DFT results

Compound & Space group & Theory & Remark & Energy of mixing from V2Pd and W2Pd in the P4/nmm structure [meV/atom] \\
\hline
VWPd & P4/nmm & PET-OMat-S (machine-learned potential) & doubtful: the cell and its end members may not have kept one structure & 58.19 \\